First-principles data

## Ga-I, +3.6% (100) biaxial strain
PBE results
remark: doubtful
longest distance from Ga to its first shell of neighbours: 2.818 Å

## Ga3InSe4 (P3m1)
LDA results
remark: doubtful: it includes the strain energy of another functional's geometry
formation energy: -0.50 eV/atom

## MoNb2Si6 (C222), -1.5% (001) biaxial strain
PBEsol results
density of states within about 0.2 eV of the Fermi level: 0.372 states/eV per atom
energy relative to the unstrained cell: 8.809 meV/atom
mean in-plane stress, positive in tension: -6.594 GPa

## NaInO2 (R-3m), +2.4% biaxial strain in the (0001) plane, other dimensions held
PBE results
remark: without LO-TO splitting
highest zone-center phonon: 437 cm-1

## IrPt2Si4Ti (Pm)
revPBE results
density of states within about 0.2 eV of the Fermi level: 0.353 states/eV per atom

## KIn2CSb (P4mm)
WC results
remark: doubtful
density of states within about 0.2 eV of the Fermi level: 0.296 states/eV per atom

## AlGa3P4 (P-4m2)
PBEsol results
static dielectric constant: 12.2

## GaN, isolated sheet
PBE results
ionization potential: 5.30 eV

## NbTaCo4 (F-43m)
PBEsol results
density of states within about 0.2 eV of the Fermi level: 1.531 states/eV per atom

## GeHf2O6 (C222)
HSE06 results
calculated band gap: 5.88 eV

## CN3Nb4 (P3m1), P3m1 ordering, 12% unlike pairs
PBE results
density of states within about 0.4 eV of the Fermi level: 0.421 states/eV per atom

## Ge3Si2Sn (I-4m2)
PBE results
volume: 24.5 Å³/atom

## h-BN, uniaxially strained by +3% along [11-20]
rev-vdW-DF2 results
energy relative to the unstrained cell: 19.75 meV/atom
uniaxial stress, positive in tension: 23.42 GPa

## InN4Sc2Y (Pmm2), +1% (001) biaxial strain
HSE06 results
calculated smallest direct gap: 1.829 eV

## MgZn2Se3 (P3m1)
WC results
calculated band gap: 1.42 eV

## Co2Pd (P-3m1), (0001) biaxial strain, ε∥ = -3%, ε⊥ = 0
PBEsol results
lowest optical phonon at the zone centre (negative if imaginary): 104.8 cm⁻¹